An Ag-on-B substitution in zirconium diboride (ZrB2) (space group P6/mmm, hexagonal) was studied in r2SCAN meta-GGA, where its Bader charge of Ag equals -1.08 e, its magnetic moment of Ag equals 0 μB, its relaxation volume equals 16.5 Å³, its shortest Ag-B distance equals 2.07 Å and its shortest Ag-Zr distance equals 2.65 Å.

Within r2SCAN meta-GGA, Ag diffusing by the vacancy mechanism in rhodium silicide (RhSi) (space group Pnma, orthorhombic) (Rh-site species + V_Rh pair, cell setting with b < a < c) is found to have a Bader charge of Ag (at the transition state) of -0.24 e, a magnetic moment of Ag (at the transition state) of 0 μB, a relaxation volume (at the transition state) of 6.5 Å³, a shortest Ag-Si distance (at the transition state) of 2.50 Å and a shortest Ag-Rh distance (at the transition state) of 2.91 Å.

Ag interstitial in a-AlN (defect charge 0, energetically preferred site of each cell, arithmetic mean over cells) was studied in r2SCAN meta-GGA (remark: a learned potential made the glass; charge or spin leaves the guest in some cells), where its Bader charge of Ag equals -0.08 e and its net spin moment equals 1 μB.

Ag migration by the vacancy mechanism in RhAl (space group Pm-3m) (on Al's site, paired with a vacancy of Al) was studied in r2SCAN meta-GGA, where its Bader charge of Ag (at the transition state) equals 0.05 e, its magnetic moment of Ag (at the transition state) equals 0 μB, its relaxation volume (at the transition state) equals 6.4 Å³ and its shortest Ag-Rh distance (at the transition state) equals 2.45 Å.